Task: estimate the TPSS result for hcp Ru (P63/mmc).
Answer: average DOS within approximately ±0.2 eV of the Fermi level 0.792 states/eV per atom and Fermi velocity averaged over the Fermi surface 6.840 10⁵ m/s

Q: What does DFT-PBEsol give for Mg5ZnO6 (P31m, #157) (under biaxial strain of +2% in the (10-10) plane)?
A: The atomic volume is 12.1 Å³ per atom.

Task: estimate the DFT-PBEsol result for In3GaO6 (R3) (-1.5% biaxial strain in the (0001) plane).
Answer: CBM effective mass 0.18 m_0

Task: estimate the DFT-PBEsol result for VTaHfC3 (P3m1, #156).
Answer: theoretical VBM–CBM gap 0.00 eV

Q: What does PBE+D4 give for ordered AlP0.5As0.5 (P-4m2, #115)?
A: The polycrystalline shear modulus in the Voigt-Reuss-Hill approximation is 43.72 GPa, the Young's modulus (Voigt–Reuss–Hill average) is 111.2 GPa, the elastic modulus C11 is 149.0 GPa, the elastic modulus C12 is 33.44 GPa and the elastic modulus C13 is 61.64 GPa.

Q: What does DFT-PBE give for a two-dimensional (2D) nanosheet of Ge2PBr (-2.4% equibiaxial in-plane strain)?
A: The E(ε) − E(0) is 6.341 meV per atom and the average in-plane stress σ_2D (+ tensile, − compressive) is -2.054 N/m.

Task: estimate the MACE-MPA-0 (machine-learned potential) result for Cd2PdIn (F-43m, #216).
Answer: elastic modulus C11 56.57 GPa, elastic modulus C12 75.18 GPa and elastic modulus C44 22.23 GPa

Q: What does PET-OMat-S+D3(BJ) (machine-learned potential) give for ZrBr4 (P2/c, #13) (under biaxial strain of -1.5% in the (001) plane)?
A: The E(ε) − E(0) is 0.966 meV per atom and the average in-plane stress (σ_xx + σ_yy)/2 (tensile > 0) is -0.337 GPa.